## TiNbSn₂As₂ (space group P4mm), +1.5% biaxial strain in the (001) plane
PET-MAD-S 1.6 (machine-learned potential) results
E(ε) − E(0): 7.653 meV per atom
direction-averaged in-plane stress σip (positive for tension): 3.943 GPa

## HfTaTi₂O₈ (space group C2/m), +3% biaxial strain in the (001) plane
CHGNet 0.3.0 (machine-learned potential) results
E(ε) − E(0): 13.11 meV per atom
direction-averaged in-plane stress σip (positive for tension): 6.227 GPa